Computed values

At the PBE+D3(BJ) level, monoclinic ordered In0.5Al0.5Se [Cm, #8] (uniaxially strained by -1% along [100]) shows a direction-averaged hole mass m_h (harmonic mean) of 0.342 m0, a strain-induced change in total energy of 0.480 meV per atom and an applied uniaxial stress (σ > 0 for tension) of -0.621 GPa. At the DFT-PBEsol level, Ru3Ni [Immm] (at 1.5 GPa) shows a unit cell dimension a of 2.746 Å, a b of 4.237 Å, a lattice constant c of 8.767 Å, a mass density of 11.79 g/cc, an avg. NN distance r_NN of 2.434 Å and a minimum distance from Ni to its nearest neighbors of 2.404 Å. According to DFT-PBEsol, geikielite (MgTiO3) [R-3, #148] (uniaxially strained by -2% along [11-20]) (remark: doubtful) has a direction-averaged hole mass m_h (harmonic mean) of 1.721 m0. At the GFN1-xTB (tight binding) level, tetragonal HfGeSi4N8 [I-4, #82] shows a volume of 11 Å^3/atom.